DFT results

antimony segregated at the Mo(001)∥TiN(001) coincidence interface, one solute atom per 0.79 nm², with TiN strained -0.7% and -0.7% to fit a 8:9 surface-cell match at 45° rotation; r2SCAN meta-GGA (remark: not checked against measurements; an idealized interface, with no sites tried inside the TiN); free-surface segregation energy of a substitutional solute in bulk molybdenum, segregated to the TiN fracture surface (negative if bound): -0.53 eV
Ge at the Mo/SiO2 coincidence phase boundary, (110) plane of Mo against the O-terminated (0001) plane of α-quartz SiO2, one solute atom per 1.19 nm², with SiO2 strained -0.9% and -4.3% to fit a 17:6 surface-cell match at 4.7° rotation; r2SCAN meta-GGA (remark: not checked against measurements; an idealized interface, with no sites tried inside the SiO2; the partner has distorted; the conductor would break within itself first; the fracture surfaces are metastable; the bare oxygen-rich face may have a lower form); E_seg^FS, solute from a bulk substitutional site in Mo to the Mo fracture surface (negative = binding): -3.19 eV